{"formula": "alpha-sodium borohydride", "sg": "F-43m, No. 216", "xc": "WC", "cell volume per atom [Å³ per atom]": 9}
{"formula": "HfPtS6Ti", "sg": "P3m1, No. 156", "xc": "HSE12", "calculated min. direct gap [eV]": 1.448}
{"formula": "Sc4PSb3", "sg": "Cmmm", "xc": "DFT-PBEsol", "remark": "without LO-TO splitting", "top zone-centre optical mode [cm⁻¹]": 271}
{"formula": "FSSc", "sg": "Pnma, No. 62", "xc": "hybrid DFT (HSE06)", "calculated VBM–CBM gap [eV]": 3.1}
{"formula": "BaCaCu4Si4", "sg": "Cmmm, No. 65", "case": "lattice parameters set to BaCaAu4Si4 values", "xc": "DFT (r2SCAN)", "lowest zone-center optical phonon frequency (negative if imaginary) [cm⁻¹]": 25.57}
{"formula": "Al5P2As2Sb", "sg": "R3m", "xc": "hybrid DFT (HSE06)", "calculated VBM–CBM gap [eV]": 0.9}
{"formula": "Cd5HgSe4Te2", "sg": "P3m1", "xc": "DFT (r2SCAN)", "lowest zone-center optical phonon frequency (negative if imaginary) [cm⁻¹]": 16.57}
{"formula": "AuF6Lu", "sg": "R-3, No. 148", "xc": "rev-vdW-DF2+U+SOC", "calculated VBM–CBM gap [eV]": 0.0}
{"formula": "PbS2Sn", "sg": "R-3m, No. 166", "xc": "DFT (LDA)", "remark": "doubtful: it includes the strain energy of another functional's geometry", "formation enthalpy [eV atom⁻¹]": -0.6}
{"formula": "BFSe", "sg": "Amm2, No. 38", "xc": "PBEsol+D3(BJ)", "cell volume per atom [Å³ per atom]": 19}
{"formula": "Al2Bi3Ga3Sb2", "sg": "C2, No. 5", "case": "+2.4% (001) biaxial strain", "xc": "DFT-PBEsol", "E_strain [meV/atom]": 8.440, "average in-plane normal stress (+ tensile, − compressive) [GPa]": 1.833}
{"formula": "FeInRh2", "sg": "P4/mmm, No. 123", "xc": "SevenNet-l3i5 (machine-learned potential)", "remark": "doubtful: it relaxed to a cell whose proportions differ from the given one's by over 8%", "cell volume per atom [Å³ per atom]": 15}